formula & case & method & largest single-site spin moment (m_max) [μB] \\
\hline
double perovskite La2O6RhZn(010) slab & 5.7 Å film & HSE06 hybrid DFT & 0.571 \\